DFT results

- Ag at the Σ13 (320)[001] symmetric tilt grain boundary in fcc Cu, one solute atom per 0.69 nm²: r²SCAN (remark: this method missed its lab check) solute binding energy at the most stable site relative to a substitutional site in bulk Cu, negative if bound -0.68 eV